Computed values

compound	system	functional	remark	result
Ir(hfac)(CO) adsorbed on Ir(111)	hfac: hexafluoroacetylacetonate	r2SCAN+rVV10//rev-vdW-DF2	the same calculation in rev-vdW-DF2 missed its lab check	formation energy relative to Ir(s), CH4(g), H2O(g), HF(g) and H2(g) 11.03 eV
CH3CH2CH2 adsorbed on Al/Ir-terminated IrAl(110)	-	optB88-vdW//rev-vdW-DF2	the same calculation in rev-vdW-DF2 missed its lab check	formation energy relative to CH4(g) and H2(g) 1.54 eV
interstitial molecular O2 in low-density amorphous InGaZnO4 (ρ = 5.24 g/cm³)	site beside a cavity, triplet O2 when q = 0, no metal–O bond at either end, n-type limit with E_F at the CBM, vs. O2 gas	HSE06 (relaxed in HSE06)	a learned potential made the glass; not checked against measurements, and a related check on crystals missed; without dispersion; one site in one model	defect formation energy, q = 0 -0.02 eV
Hf(HCl)(NH2)Cl3(ads) on HfN(100) with Hf/N termination	-	r2SCAN+rVV10//rev-vdW-DF2	the same calculation in rev-vdW-DF2 missed its lab check; the program warned about an electronic state; some starts fell apart, so it may be short-lived	formation energy taking Hf(s), HCl(g), NH3(g) and H2(g) as the reference states -10.49 eV
CHCHCCHCHC adsorbed on W(110)	-	rev-vdW-DF2	this method missed its lab check	formation energy relative to CH4(g) and H2(g) 3.71 eV
Mo(N(CH3)2)4(NH2) adsorbed on Mo/N-terminated β-Mo2N(001)	-	optB88-vdW//rev-vdW-DF2	the same calculation in rev-vdW-DF2 missed its lab check	formation energy taking Mo(s), CH4(g), NH3(g) and H2(g) as the reference states 3.52 eV
N occupying the oxygen site in amorphous 5:1:6 In-Ga-Zn oxide	at an O site originally bonded to Zn at 1.97 Å, In at 2.05 Å, In at 2.12 Å, Zn at 2.33 Å, Fermi level at the conduction band minimum, against ½N2 and ½O2	r2SCAN	a learned potential made the glass; not checked against measurements, and a related check on crystals missed; one site in one model	defect formation energy, q = +1 4.99 eV; defect formation energy, q = -1 4.12 eV
near-interfacial V_O in an amorphous HfO2/In3GaZn2O8 bilayer, both layers amorphous	a-In3GaZn2O8 side, 2.9 Å from interface 1, local coordination 2 Ga + 2 In, Fermi level at the valence band maximum of a-In3GaZn2O8, O2 molecule reference	HISS	one site in one model; includes a wider rearrangement of the stack; not converged with the cell's size; a lower structure may be missing; not checked against measurements	formation energy (q = +2) -2.32 eV